Simulation summary

RuSi<sub>2</sub> (I4/mcm, No. 140) by RPA@r2SCAN → formation energy -0.24 eV atom⁻¹ [observed: RuSi2 (phase not stated): formation enthalpy -16 kcal/mol (298 K)]
MgCdHg2Se4 (P3m1) by r2SCAN meta-GGA (remark: without LO-TO splitting) → highest phonon wavenumber at q = 0 (without LO–TO splitting) 285 cm-1
CGe<sub>3</sub>NbSi<sub>3</sub> (Amm2, No. 38) by HSE06 hybrid DFT → calculated band-gap energy 0.00 eV
Cd<sub>2</sub>S<sub>3</sub>Sn<sub>2</sub>Te (Amm2, No. 38), at the lattice parameters of Pb<sub>2</sub>Sn<sub>2</sub>S<sub>3</sub>Te by rVV10 (remark: without LO-TO splitting) → highest phonon wavenumber at q = 0 (without LO–TO splitting) 220 cm-1
InNaTe<sub>2</sub> (P-3m1, No. 164) by BEEF-vdW → K<sub>0</sub> 28 GPa
CaIr<sub>2</sub>Ti<sub>2</sub> (I4/mmm, No. 139) by r2SCAN-L → electronic density of states near the Fermi level (within about 0.2 eV) 0.830 states/eV per atom
AgCuSc (I4mm, No. 107) by DFT (PBEsol) → K<sub>0</sub> 110 GPa
CCs (Immm, No. 71) by HSE06 hybrid DFT → calculated band-gap energy 4.08 eV
Fe<sub>2</sub>Si<sub>2</sub>Y (I4/mmm, No. 139) by vdW-DF3-opt2 (remark: without LO-TO splitting) → highest phonon wavenumber at q = 0 (without LO–TO splitting) 428 cm-1
AuMo (Cmme, No. 67), at the lattice parameters of NbAu by DFT-LDA → mean carrier speed at the Fermi energy 4.701 10⁵ m/s
monoclinic Cu2GaBTe2Se2 (C2, monoclinic) by PBEsol+D3(BJ) → calculated band-gap energy 0.64 eV
Ca<sub>3</sub>GaZn<sub>2</sub> (P4/mmm, No. 123), under biaxial strain of -1% in the (100) plane by DFT (PBEsol) → electronic density of states near the Fermi level (within about 0.2 eV) 0.521 states/eV per atom, strain energy 1.056 meV per atom, average in-plane normal stress (+ tensile, − compressive) -0.669 GPa